{"formula": "gas-phase formation of Mo(SiH3)Cl4 and HCl from MoCl5 and SiH4 by silylation", "xc": "ωB97X-D3(BJ)", "length of the new molybdenum–silicon bond in the first reaction product [Å]": 2.55, "Mayer bond order (MBO) of the newly formed Mo–Si bond in the first product": 0.88, "Hirshfeld partial charge on the Mo atom of the first product [e]": 0.54, "H-Cl bond length in the second product (bond formed by the reaction) [Å]": 1.28, "Mayer bond order of the second product's new hydrogen–chlorine bond": 0.99}
{"formula": "breakdown of Al(C2H5)I2 already adsorbed on Al-terminated θ-CuAl2(001) into co-products AlI2* and C2H5*", "xc": "rev-vdW-DF2", "remark": "this method puts whole depositions too far uphill", "reaction energy for separately adsorbed reactants and products [eV]": 0.09}
{"formula": "Si(001)-(2×1):H surface, apart from the reacting sites", "case": "reaction Si3H8(g) → Si2H5* + SiH3* (dissociative adsorption) at the two atoms of one dimer (bare Ge and bare Ge), 2.36 nm² cell", "xc": "transition-state theory on HSE06-D3(BJ)//r2SCAN+rVV10", "remark": "r2SCAN+rVV10 missed its lab check on barriers", "log10(rate/s⁻¹) per free site from the gas at 1 Torr, 400 °C": 3.1, "log10(rate/s⁻¹) per free site from the gas at 1 Torr, 600 °C": 2.5, "log10(rate/s⁻¹) per free site from the gas at 1 Torr, 800 °C": 2.1, "log10(rate/s⁻¹) per free site from the gas at 1 Torr, 1000 °C": 1.9, "lg(k/s⁻¹), adsorbed state → TS, at 400 °C": 9.1, "lg(k/s⁻¹), adsorbed state → TS, at 600 °C": 9.6}
{"formula": "underdense amorphous InGaZnO4 of density 5.53 g/cm³", "case": "Ga atom (bonded to 5 O; 3.67 Å from the defect) at an O vacancy holding one H (charge -1; as H on metal; the missing O was bonded to 1 Ga and 3 Zn; nearest metals Zn at 2.0 Å, Ga at 2.2 Å, Zn at 2.5 Å, Zn at 2.5 Å and Zn at 2.7 Å)", "xc": "r2SCAN meta-GGA", "remark": "not checked against measurements; a learned potential made the glass; it may ionize in a larger cell; metals trap two of the electrons, and in HSE06 such forms are almost never as stable as charge +1; without the cell's charged background, about 0.2 eV higher per unit of positive charge; with the core hole its sign may differ", "initial-state chemical shift of the Ga 1s binding energy from its mean in the defect-free film [eV]": -0.51, "Ga 1s binding energy shift in the initial-state approximation, relative to the same atom without the defect [eV]": -0.15}
{"formula": "α-cristobalite SiO2(101) with 4.9 single silanols per nm²", "case": "loss peak (mostly the bend of OH bonded to Hf and Si) in the infrared difference spectrum (after less before, reacting groups only, field normal to the surface, 20 cm-1 line width) of the step O-HfCl3* + H2S → O-HfCl2(SH)* + HCl (earlier: HfCl4 binds at O-H and loses Cl as HCl), 1.6 nm² cell", "xc": "r2SCAN+rVV10", "remark": "such values missed their lab check in r2SCAN+rVV10; the product may have lower forms", "harmonic normal-mode frequency [cm-1]": 1131}
{"formula": "Ir", "sg": "Fm-3m", "case": "interstitial N, most stable site, N next to 4 Ir, N taken from N2 gas", "xc": "RPBE on rescaled r2SCAN geometries", "remark": "the same calculation in r2SCAN missed its lab check on heats of solution", "solution energy without ZPE correction [eV]": 3.15, "solution energy including r2SCAN zero-point energy [eV]": 3.21}
{"formula": "amorphous Al2O3 on amorphous InGa3Zn2O8", "case": "Ga atom (bonded to 1 H at 1.65 Å and 3 O at 1.79 to 1.89 Å; bonded to the added H; 0.6 Å into the amorphous InGa3Zn2O8 from the interface) at an O vacancy with added 2 H (charge +2; 0.9 Å into the amorphous InGa3Zn2O8 from the interface) in a stack", "xc": "PBEsol ΔSCF on HSE06 geometries", "remark": "atoms' shifts narrowly missed their lab check; one small model of the interface; includes a wider rearrangement of the stack", "Ga 2p CLS vs. mean BE inside defect-free a-InGa3Zn2O8 [eV]": 0.64, "ΔE_init(Ga 2p) relative to the mean binding energy inside defect-free a-InGa3Zn2O8 [eV]": 0.82, "final-state term in ΔE_B(Ga 2p), taking the interior mean of the defect-free amorphous InGa3Zn2O8 as zero [eV]": -0.18}
{"formula": "gaseous AlBr3(SMe2)", "xc": "PBE0-D3(BJ)", "r_min(Al–Br), centre to ligand [Å]": 2.267, "longest Al-Br bond length, centre to ligand [Å]": 2.280, "d_Al-S (central atom-ligand bond) [Å]": 2.386, "intrinsic atomic orbital charge on the central Al [e]": 0.68, "q_Bader(Al), central atom [e]": 2.34}
{"formula": "SiGe (F-43m) at 6.25% Sn occupancy of the Ge site (1.5×10²¹ Sn atoms per cm³)", "case": "ordered alloy, periodic array of neutral dopants, at the undoped r2SCAN lattice, no spin-orbit coupling", "xc": "HSE06 on r2SCAN geometries", "remark": "not checked against measurements", "host-core-aligned shift of the valence band maximum (VBM) with doping [eV]": 0.045, "spectral weight retained by the valence band edge [%]": 98, "Sn character of the VBM [%]": 5.8, "shift of the conduction band minimum on doping, referenced to the host atomic cores [eV]": 0.003, "CBM spectral weight [%]": 99, "Sn-projected weight of the conduction-band edge [%]": 4.0}
{"formula": "isolated neutral Si–S atom pair", "case": "lowest electronic state found, relative to the separate atoms", "xc": "scalar-relativistic ωB97M-V", "remark": "not checked against measurements", "E_int at R = 0.125 Å [eV]": 11287.2, "E_int at R = 0.15 Å [eV]": 8266.8, "E_int at R = 0.2 Å [eV]": 4799.5, "E_int at R = 0.25 Å [eV]": 3016.5, "E_int at R = 0.3 Å [eV]": 2032.6, "E_int at R = 0.35 Å [eV]": 1457.9}
{"formula": "gaseous ScCl3(C2H4)", "case": "name: trichloro(ethylene)scandium", "xc": "B2GP-PLYP-D3(BJ)//ωB97X-D3(BJ)", "remark": "not checked against measurements", "ionisation energy (vertical) [eV]": 10.99, "IP_ad (cation rearranges during geometry optimization) [eV]": 10.28, "vertical electron affinity (VEA) [eV]": 0.97, "EA_adiab [eV]": 1.87, "anion VDE [eV]": 2.65}
{"formula": "LiAg", "sg": "I41/amd, tetragonal", "case": "r2SCAN structure", "xc": "LAK", "remark": "the lattice has imaginary phonons at 295 K in one or more functionals", "G/A (ballistic) across (001) [×10¹⁵ S/m²]": 0.740, "G/A (ballistic) across (100) [×10¹⁵ S/m²]": 0.693, "G/A (ballistic) across (110) [×10¹⁵ S/m²]": 0.739, "G/A (ballistic) across (101) [×10¹⁵ S/m²]": 0.725, "G/A (ballistic) across (111) [×10¹⁵ S/m²]": 0.709}